Calculated properties

Cu on Ga's site in wurtzite GaN (P63mc) (neutral, 2 unpaired electrons) was studied in DFT-PBEsol (remark: its small supercell probably lowers the symmetry; rough, as its electronic state depends on the k-points; sensitive to a small gap between the defect's levels), where its Cu–N stretching force constant for the 2 nearest N neighbors equals 4.8 eV/Å², its Cu–N stretching force constant for the 3rd nearest N atom equals 4.5 eV/Å² and its spring constant along the line from copper to the 4th closest nitrogen atom equals 4.1 eV/Å².